First-principles data

According to r2SCAN + SOC, Al₃BC (P6₃/mmc) (remark: The undoped crystal's own electrons and holes change the coefficient by 10 μV/K or more up to 10¹⁸ per cm³ at 600 K and up to 10¹⁹ at 900 K, and the second set's often at heavier doping and lower temperature too. Those values hang on the gap, and on giving electrons and holes the same relaxation time. r2SCAN usually makes a gap too narrow. HSE06 gives these bands a gap of 0.99 eV) has an undoped thermopower S at 300 K with relaxation time inversely proportional to the DOS of -895 μV K⁻¹.
At the r2SCAN + SOC level, Fe₂Sr₂O₅ (Pbam) shows a Fe orbital magnetic moment (spin quantization axis along a) of 0.018 μ_B and a μ_orb of Fe (spins ∥ c) of 0.019 μ_B.
According to r2SCAN+rVV10, pyrite-type PdSb₂(111)/rhombohedral FeBO₃(0001) (remark: this method failed a lab check: work of separation) has a work of interfacial separation of 0.55 J/m².
At the r2SCAN+rVV10 level, hexagonal Pd₂Si(101̄0)/zircon-type CaCrO₄(100) shows a shortest interatomic distance across the interface of 1.68 Å and a dipole-induced potential shift at the interface of -0.59 eV.
At the r²SCAN level, the 193Ir Mössbauer spectrum of Fe6Rh5Ir (Immm) shows a quadrupolar splitting for Ir of -0.11 mm/s.
At the r²SCAN level, Mn (elemental manganese) (Cmcm) shows a Curie–Weiss θ of -2070 K.
At the DD-RSH-CAM level, a H interstitial defect (Hᵢ) in AlIn₂Sb₃ (I4̄m2) shows an E(+/−) - E_VBM of 0.43 eV and an E_CBM - E(+/−) of 0.59 eV.
At the r2SCAN with hybrid band edges level, the amorphous SiO₂/GaN(0001) interface (remark: a learned potential made the glass; this method failed its lab check) shows a barrier height for holes going from GaN to SiO₂ of 2.97 eV and an IPE threshold of 7.14 eV. In experiments on the interface of GaN with SiO2, the valence band offset is 2.4 eV (GaN's edge is the higher, ALD film, XPS).
According to r2SCAN + SOC, InNi₁₄Co (Amm2) has a magnetocrystalline anisotropy coefficient of 0.090 MJ/m³, a magnetocrystalline energy of 0.0067 meV per magnetic atom, an anisotropy field Ba of 0.32 T, a magnetic hardness parameter κ of 0.47 and a BH_max limit of 101 kJ/m³.
At the r2SCAN + SOC level, YMnNi2 (R-3m) shows a magnetocrystalline anisotropy coefficient of 0.54 MJ/m³ and a magnetocrystalline energy of 0.23 meV per magnetic atom.
At the r²SCAN level, Al₄RhFe₃ (P4/mmm) shows a DOS at EF of 0.26 per eV per atom.
According to r2SCAN + SOC, ReFeNa₂O₆ (R3̄) has a magnetocrystalline anisotropy coefficient of 0.070 MJ/m³ and a magnetocrystalline energy of 0.048 meV per magnetic atom.
According to r2SCAN + SOC, CoW (P6₃/mmc) has a magnetocrystalline anisotropy coefficient of -1.19 MJ/m³ and a magnetocrystalline energy of -0.19 meV per magnetic atom.
According to r2SCAN + SOC, Ir₂CoMo (Amm2) has a magnetocrystalline anisotropy coefficient of 0.79 MJ/m³ and a magnetocrystalline energy of 0.27 meV per magnetic atom.
According to r²SCAN, AlAu₂Y₂ (P4/mbm) has a main component Vzz of the EFG tensor at Au of 19.4 ×10²¹ V/m², an asymmetry parameter of the electric field gradient at Au of 0.09, a magnitude of CQ(Au) of 256 MHz and an Au NQR frequency ν_NQR (highest line) of 128 MHz.
According to r²SCAN, BaSr2In (Immm) has a main component Vzz of the EFG tensor at In of -6.13 ×10²¹ V/m², an asymmetry parameter of the electric field gradient at In of 0.75, a magnitude of CQ(In) of 114 MHz and an In NQR frequency ν_NQR (highest line) of 18.2 MHz.
According to r2SCAN shifted to the HSE06 gap, Sr2ZnRhO5 (Cmc21) has a direct absorption coefficient at 589 nm of 5.5 per μm.
According to r2SCAN + SOC, CaMg2P2 (P-3m1) has an undoped thermopower S at 900 K with relaxation time inversely proportional to the DOS of 28 μV K⁻¹.
At the r2SCAN with HSE06 band edges level, a Ho-for-Mg substitution (Ho(Mg)) in rutile magnesium difluoride (at the defect's most favorable μ limit) (remark: further charges may be stable) shows an energy of defect formation with the Fermi level at the gap centre of -1.19 eV.
At the r2SCAN+rVV10 level, Pnna BiNbO4(010) on P41212 SiO2(101) shows a work of interfacial separation of 0.96 J/m² and a dipole-induced potential shift at the interface of -0.62 eV.
According to r2SCAN + SOC, Al₃Ru₂Co (P4/mmm) has a magnetocrystalline energy of 0.050 meV per magnetic atom.
According to r²SCAN, Zn₂AuRu (P4/mmm) has a magnitude of CQ(Au) of 298 MHz and an Au NQR frequency ν_NQR (highest line) of 149 MHz.
At the r²SCAN level, GaCoY₂ (Amm2) shows a mean spins by Hirshfeld partitioning (Co) of 1.42 μB.
At the r2SCAN+rVV10 and r2SCAN level, Cu₂BaGeSe₄ (P3₁21) shows a h⁺ polaron eff. mass of 0.84 m₀.